Computed values

compound  space group  case  functional  remark  result
C₄Mo₂TaW  P3m1, No. 156  B replacing C (next to 3 Ta and 3 W), 1 out of 16  DFT (PBEsol)  -  density of states within about 0.4 eV of the Fermi level 0.386 states/eV per atom
Ga₃PtRu₂  P4/mmm, No. 123  neutral vacancy on the Pt sublattice, 24-atom host supercell  MVS  -  density of states within about 0.4 eV of the Fermi level 0.469 states/eV per atom
MgCdHf2Bi2  Cmcm  -  LAK  -  density of states within about 0.4 eV of the Fermi level 0.428 states/eV per atom
TiTaO4  P21/c  neutral Ti vacancy, 36-atom cell  r2SCAN meta-GGA  -  density of states within about 0.4 eV of the Fermi level 0.252 states/eV per atom; spin polarisation near the Fermi level 50.33 %; net spin moment of the cell 1.996 μB; largest spin moment on one atom 0.607 μB
AgMg₂Ni  Fm3̄m, No. 225  -  MS-PBEl  -  density of states within about 0.4 eV of the Fermi level 0.426 states/eV per atom
LaPo₄Y₃  Pm3̄m, No. 221  -  LDA+SOC  -  density of states within about 0.4 eV of the Fermi level 0.748 states/eV per atom
Cu₃Pd₄Pt  Pmma, No. 51  neutral Pd on the Pt site, 32-atom host supercell  HSE06 hybrid DFT  -  density of states within about 0.4 eV of the Fermi level 0.455 states/eV per atom
CLa₄Se₃  P2/c, No. 13  -  HSE06 hybrid DFT  -  density of states within about 0.4 eV of the Fermi level 0.314 states/eV per atom
MgNiSc₂  P4/mmm, No. 123  neutral H interstitial, 32-atom host supercell  HSE06 hybrid DFT  -  density of states within about 0.4 eV of the Fermi level 0.516 states/eV per atom
HfSe3  P21/m  Si substituting for Se (site 1 of 3), 4.17% Si  rVV10  -  density of states within about 0.4 eV of the Fermi level 0.154 states/eV per atom
HfZrNb2N4  P-6m2  neutral N vacancy (next to 3 Nb and 3 Zr), 32-atom cell  MGGAC  -  density of states within about 0.4 eV of the Fermi level 0.371 states/eV per atom
AgPt₂Se₄  I4₁/amd, No. 141  Sb replacing Pt, 1 out of 8  r2SCAN+SOC  -  density of states within about 0.4 eV of the Fermi level 0.468 states/eV per atom
Ti2Sb2TeSe  Imm2  -  DFT (PBEsol)  -  density of states within about 0.4 eV of the Fermi level 0.321 states/eV per atom; energy of mixing from TiSbTe and TiSbSe in the Immm structure 18.74 meV/atom
Y3Pd2In3  P31m  neutral Y-on-In antisite, 24-atom cell  AM05  -  density of states within about 0.4 eV of the Fermi level 0.616 states/eV per atom
YCu7O12  Im-3  -  HSE12  doubtful: the cells may be in different spin or electronic states, so their differences needn't come from the stated change  density of states within about 0.4 eV of the Fermi level 0.206 states/eV per atom
Ni6ZnAl8  R-3  neutral Ni-on-Al antisite (6-fold site), 60-atom cell  SOGGA  -  density of states within about 0.4 eV of the Fermi level 0.407 states/eV per atom